Computed values

r²SCAN gives Rb2TcCl2Br4 [I4/mmm] a calculated band gap of 0.0 eV.
PBEsol gives the (1 1 0) SrSc4Zn5 surface [#123] (9.6 Å thick) a calculated band gap of 0.0 eV.
HSE06 gives the (11-20) CsKCd2Sb2 surface [#164] (7.2 Å thick) a calculated band gap of 1.1 eV.
HSE06+D3(BJ) gives a nanosheet of Hf2TaS4Se2 [#12] (2-layer slab) a calculated band gap of 0.0 eV.
HSEsol gives the (0 1 0) orthorhombic perovskite bismuth indate surface [#33] (5.6 Å thick) a calculated band gap of 3.8 eV.
PBEsol predicts that the (1 0 0) NbMo surface [#129] (6.8 Å thick) has a calculated band gap of 0.0 eV.
HSE06 gives Sr3MnNi2O9 [#164] a calculated band gap of 0.0 eV.
HSE06 gives the (0 1 0) SrW2O6 surface [#12] (4.4 Å thick) a calculated band gap of 3.8 eV.
HISS gives Sc2Mn2PbSi [#74] a calculated band gap of 0.0 eV.
HISS predicts that the (0 0 1) FePTe surface [#14] (13.7 Å thick) has a calculated band gap of 0.0 eV.
r²SCAN+D3(BJ)-ATM predicts that the (010) surface of RuPSe [P21/c] (11.8 Å film) (remark: doubtful: the gap is so narrow that the bands may be crossed or inverted) has a calculated band gap of 0.1 eV.
HSE06 gives the (110) surface of Y2NiF8 [C2/m] (5.5 Å film) a calculated band gap of 6.2 eV.